DFT results

Q: What does PBEsol give for the band of the Si-N stretch of NH2 bonded to Hf and Si (the lower in wavenumber of 2 such; one mode per cell) at the reacting site after the step N-H* + HfBr4 → N-HfBr3* + HBr on β-Si3N4(0001) with 6.0 NH2 and 6.0 NH per nm² (1.5 nm² cell) (remark: such values missed their lab check in r2SCAN+rVV10; the product may have lower forms; less sure, as it couples to atoms that were held)?
A: The harmonic vibrational frequency is 739 cm⁻¹.

Q: What does optB88-vdW//rev-vdW-DF2 give for adsorbed CH₃C(CH₂)NH₂ on Pt(111) (remark: the same calculation in rev-vdW-DF2 missed its lab check)?
A: The adsorbate binding energy (negative = attractive) is -1.98 eV and the formation energy relative to CH₄(g), NH₃(g) and H₂(g) is 1.23 eV.

Q: What does r2SCAN+rVV10//rev-vdW-DF2 give for solid Cr(tmeda)(BH4)2 (molecular crystal, space group C2/c, 2 formula units per primitive cell) (remark: the same calculation in rev-vdW-DF2 missed its lab check on differences between like compounds; melting and decomposition are ignored)?
A: The log10 VP (Pa, 25 °C) is -10.9, the log10 VP (Pa, 250 °C) is 0.5, the log10 VP (Pa, 300 °C) is 1.8, the log10 VP (Pa, 350 °C) is 2.9 and the sublimation temperature at 1 Torr vapor pressure is 586 K.

Q: What does r2SCAN on r2SCAN+rVV10 geometries give for a Cl atom (bonded to Si) of intact adsorbed SiMe2Cl2 on clean Ir(111) surface (coverage 0.98 × 10¹⁴ cm⁻²) (remark: at best metastable, as a reacted form is lower)?
A: The Cl Bader charge (ground state) is -0.76 e.